Calculated properties

## Mo(110)-(2×1)-O (0.5 ML, threefold hollow sites), tetrakis(dimethylamido)hafnium adsorbed on a full inhibitor layer of butanethiol (bound by BuSH → C4H9S* + ½ H2; 5.0 per nm²), lateral cell area: 1.82 nm²
r²SCAN+rVV10 results
shortest distance from the molecule's N to an inhibitor's H: 2.53 Å
height of the precursor's Hf above the undisturbed layer's top heavy atom: 2.5 Å
net Bader charge of the adsorbed molecule: 0.02 e

## amorphous SiO2 with 4.1 OH per nm², tetrakis(dimethylamido)molybdenum adsorbed on a full inhibitor layer of bis(dimethylamino)dimethylsilane (bound by SiMe2(NMe2)2 + H* → SiC4H12N* + C2H7N; 2.1 per nm²), 1.45 nm² cell
r²SCAN+rVV10 results
remark: one patch of a glass that a learned potential made; the slab has a lower form
shortest distance from the molecule's N to an inhibitor's H: 2.55 Å
height of the precursor's Mo above the undisturbed layer's top heavy atom: 2.1 Å
net Bader charge of the adsorbed molecule: 0.01 e